Computed values

tetragonal AlPd<sub>6</sub>Se<sub>2</sub> (I4mm, no. 107)
functional: r2SCAN
interband imaginary permittivity ε″ at 3 eV: 8.7
interband imaginary permittivity ε″ at 5 eV: 3.8

Cr3N2 (I4/mmm)
functional: r2SCAN
ħω_p (intraband, unscreened): 2.19 eV
lowest bare plasma energy over all polarisations: 1.44 eV
lowest plasmon energy ħω_pl: 11.65 eV
α<sub>s</sub> (opaque sample): 51 %
visible transmittance T<sub>vis</sub> at a film thickness of 10 nm: 25 %
width of the energy range where the principal components of Re ε differ in sign: 0.00 eV

monoclinic NpScTl<sub>2</sub>Se<sub>4</sub> (P2/m, no. 10)
functional: r2SCAN+rVV10
largest on-site spin moment (sphere-integrated): 3.68 μB

tetragonal ZnPt<sub>2</sub>ScBa (I-4m2, no. 119)
functional: r2SCAN
electric field gradient (EFG) V<sub>zz</sub> at barium nuclei: 7.43 ×10²¹ V/m²
barium electric field gradient (EFG) asymmetry parameter: 0.00
Ba NQCC (absolute value): 42.4 MHz
highest ν<sub>NQR</sub>(Ba): 21.2 MHz
electric field gradient (EFG) V<sub>zz</sub> at scandium nuclei: 2.09 ×10²¹ V/m²
scandium electric field gradient (EFG) asymmetry parameter: 0.00

orthorhombic PuY<sub>2</sub>LaO<sub>8</sub> (Cmmm, no. 65)
functional: r2SCAN
CBM effective mass: 24.00 m₀

In14Sn5S26 (Cm)
functional: r2SCAN
ΔH<sub>f</sub>: -0.68 eV atom⁻¹

orthorhombic Cu<sub>3</sub>PSe<sub>2</sub>S<sub>2</sub> (Pmn2<sub>1</sub>, no. 31)
functional: r2SCAN
hole effective mass along [100]: 0.42 m₀
m*<sub>h</sub>,∥c: 1.6 m₀
effective hole mass parallel to b: 3.6 m₀

KHBr3 (P21/c)
functional: HSE06
computed direct band gap: 0.09 eV
computed E<sub>gap</sub> with SO coupling: 0.06 eV
computed smallest direct gap including spin–orbit coupling (SOC): 0.06 eV

CrTiTe4 (P2/m)
functional: r2SCAN+rVV10
DOS(E<sub>F</sub>) (with SOC): 0.33 per eV per atom

Ti6FeP2 (P-62m)
functional: r2SCAN
remark: With all its spins parallel, the crystal lies 2.4 meV per spin above this order in r2SCAN, which is far more than in the model. So its spins don't follow the model, and none of these values can be relied on
Weiss temperature θ<sub>W</sub>: 161 K

Sr2Ir3PdSi4 (P-4m2)
functional: r2SCAN
Bader partial charge averaged over Sr sites: 1.38 e
Bader partial charge averaged over Ir sites: -1.73 e
Bader partial charge averaged over Pd sites: -0.66 e
Bader partial charge averaged over Si sites: 0.77 e

monoclinic Ga<sub>5</sub>Zn<sub>4</sub>Ag (C2/m, no. 12)
functional: r2SCAN
real part ε<sub>1</sub> of the complex permittivity for 633 nm light: -33
absorptive part ε<sub>2</sub> of the complex permittivity for 633 nm light: 31

tetragonal Al<sub>2</sub>Au<sub>4</sub>TiSc (P4/mmm, no. 123)
functional: r2SCAN
ħω_p (intraband, unscreened): 4.76 eV
lowest bare plasma energy over all polarisations: 4.52 eV
lowest plasmon energy ħω_pl: 12.71 eV
α<sub>s</sub> (opaque sample): 44 %
visible transmittance T<sub>vis</sub> at a film thickness of 10 nm: 26 %
width of the energy range where the principal components of Re ε differ in sign: 0.00 eV

hexagonal NiLa<sub>6</sub>Sb<sub>2</sub> (P-62m, no. 189)
functional: r2SCAN+rVV10
average Bader volume per La atom: 28.4 Å^3
average Bader volume per Ni atom: 26.8 Å^3
average Bader volume per Sb atom: 39.5 Å^3

trigonal Al<sub>2</sub>Ga<sub>4</sub>O<sub>9</sub> (P-3c1, no. 165)
functional: r2SCAN
CBM effective mass: 0.32 m₀

Ba(NO3)Cl (Pnma)
functional: r2SCAN shifted to the HSE06 gap
long-wavelength refractive index: 1.75
optical permittivity ε<sub>opt</sub>: 3.05
index of refraction n for 589 nm light: 1.77
zero-frequency electronic birefringence Δn(0): 0.174
Δn at 589 nm: 0.190
ν<sub>d</sub>: 40

tetragonal Ga<sub>2</sub>Co<sub>2</sub>Sr (I4/mmm, no. 139)
functional: r2SCAN
orbital-resolved DOS at E<sub>F</sub> for Sr 4d (eV⁻¹ per Sr atom): 0.051
orbital-resolved DOS at E<sub>F</sub> for Co 3d (eV⁻¹ per Co atom): 0.11
orbital-resolved DOS at E<sub>F</sub> for Ga 4s (eV⁻¹ per Ga atom): 0.003
orbital-resolved DOS at E<sub>F</sub> for Ga 4p (eV⁻¹ per Ga atom): 0.075

orthorhombic GaCu<sub>3</sub>Ge (Pmmn, no. 59)
functional: r2SCAN
interband imaginary permittivity ε″ at 3 eV: 8.6
interband imaginary permittivity ε″ at 5 eV: 8.2

orthorhombic PuMnTlSe<sub>3</sub> (Cmcm, no. 63)
functional: r2SCAN+rVV10
Bader partial charge averaged over Tl sites: 0.60 e
Bader partial charge averaged over Mn sites: 1.02 e
Bader partial charge averaged over Pu sites: 1.70 e
Bader partial charge averaged over Se sites: -1.11 e

Ca2Mo3O8 (P-1)
functional: r2SCAN+U shifted to the HSE06 gap
589 nm refractive index for polarization 26° off the c-axis: 2.08
refractive index for 589 nm light polarised at an angle of 7° to the a-axis: 2.28
refractive index at 589 nm in a direction 15° from the b axis: 2.64

orthorhombic Al<sub>2</sub>Ga<sub>3</sub>Hf<sub>3</sub> (Cmcm, no. 63)
functional: r2SCAN
per-atom electron population of the occupied Hf(5d) states: 3.1
E<sub>F</sub>-referenced center of mass of the occupied Hf 5d partial DOS: -2.04 eV
per-atom electron population of the occupied Ga(4s) states: 1.0
E<sub>F</sub>-referenced center of mass of the occupied Ga 4s partial DOS: -7.37 eV
per-atom electron population of the occupied Ga(4p) states: 2.4
E<sub>F</sub>-referenced center of mass of the occupied Ga 4p partial DOS: -3.39 eV

rhombohedral TaSe (R-3m, no. 166)
functional: r2SCAN+rVV10
remark: metallic, and in good metals electrons carry most of the heat
electronic contribution to the thermal conductivity (WF law, PBEsol, 300 K): 8.0 W/(m·K)
B/G: 2.23
longitudinal wave velocity: 3.05 km/s
shear sound velocity: 1.62 km/s
v<sub>m</sub>: 1.81 km/s
Debye temperature T<sub>D</sub>: 195 K
glass limit of κ<sub>lat</sub>: 0.46 W/(m·K)

hexagonal SnCuY (P6<sub>3</sub>/mmc, no. 194)
functional: r2SCAN
per-atom electron population of the occupied Y(4d) states: 2.1
E<sub>F</sub>-referenced center of mass of the occupied Y 4d partial DOS: -2.43 eV
per-atom electron population of the occupied Cu(3d) states: 9.7
E<sub>F</sub>-referenced center of mass of the occupied Cu 3d partial DOS: -3.26 eV
per-atom electron population of the occupied Sn(5s) states: 1.4
E<sub>F</sub>-referenced center of mass of the occupied Sn 5s partial DOS: -8.02 eV

tetragonal GaIrNiTi (I-4m2, no. 119)
functional: r2SCAN
orbital-resolved DOS at E<sub>F</sub> for Ti 3d (eV⁻¹ per Ti atom): 0.28
orbital-resolved DOS at E<sub>F</sub> for Ni 3d (eV⁻¹ per Ni atom): 0.25
orbital-resolved DOS at E<sub>F</sub> for Ir 5d (eV⁻¹ per Ir atom): 0.10
orbital-resolved DOS at E<sub>F</sub> for Ga 4s (eV⁻¹ per Ga atom): 0.003
orbital-resolved DOS at E<sub>F</sub> for Ga 4p (eV⁻¹ per Ga atom): 0.087

Zr12AuAl3 (P4/mmm)
functional: r2SCAN
real part ε<sub>1</sub> of the complex permittivity for 633 nm light: -3.9
absorptive part ε<sub>2</sub> of the complex permittivity for 633 nm light: 21

rhombohedral ZnAg<sub>8</sub>Ca<sub>3</sub> (R3m, no. 160)
functional: r2SCAN
orbital-resolved DOS at E<sub>F</sub> for Ca 3d (eV⁻¹ per Ca atom): 0.53
orbital-resolved DOS at E<sub>F</sub> for Ag 4d (eV⁻¹ per Ag atom): 0.049
orbital-resolved DOS at E<sub>F</sub> for Zn 3d (eV⁻¹ per Zn atom): 0.003

tetragonal Hg<sub>2</sub>Fr<sub>3</sub>F<sub>7</sub> (I4/mmm, no. 139)
functional: r2SCAN
valence-band separation E<sub>v1</sub> − E<sub>v2</sub>: 0.00 eV

monoclinic ULiSiO<sub>5</sub> (C2/c, no. 15)
functional: r2SCAN+U
computed E<sub>g</sub>: 2.61 eV

C6H14S2Te (P-1)
functional: r2SCAN+rVV10
volume per atom: 10.6 Å³/atom

monoclinic Al<sub>4</sub>Cu<sub>2</sub>La<sub>3</sub> (C2/m, no. 12)
functional: r2SCAN
density of states at the Fermi level: 0.64 per eV per atom

orthorhombic Co<sub>2</sub>CaSi<sub>3</sub> (Cmcm, no. 63)
functional: r2SCAN
ħω_p (intraband, unscreened): 3.37 eV
lowest bare plasma energy over all polarisations: 3.13 eV
lowest plasmon energy ħω_pl: 17.96 eV
α<sub>s</sub> (opaque sample): 48 %
visible transmittance T<sub>vis</sub> at a film thickness of 10 nm: 30 %
width of the energy range where the principal components of Re ε differ in sign: 0.00 eV

monoclinic PbSe<sub>3</sub> (P2<sub>1</sub>/m, no. 11)
functional: r2SCAN+rVV10
valence band DOS mass: 1.2 m₀
effective density of states in the valence band at 300 K: 3.3e+19 cm⁻³
valence-band separation E<sub>v1</sub> − E<sub>v2</sub>: 0.41 eV